First-principles data

a calculation of effective masses (r2SCAN on HSE06's structure, without spin-orbit coupling) gives BaNaP (space group P-62m, #189) an avg. m<sub>h</sub>* of 0.45 mₑ, an electron density-of-states effective mass of 0.47 mₑ, an electron effective mass in the lightest direction of 0.24 mₑ, a largest principal value of the conduction-band effective mass tensor of 0.75 mₑ, an interband spacing to the next-higher band at the electron band edge of 0.46 eV and a hole density-of-states effective mass of 0.56 mₑ.